Simulation summary

Task: estimate the HSEsol result for hexagonal LaCu₂Ni₃ (P6/mmm, #191).
Answer: computed electronic band gap 0.00 eV
Experiment gives LaCu2Ni3 (P6/mmm) a band gap of 0 eV (Haucke compound, a metal, no gap).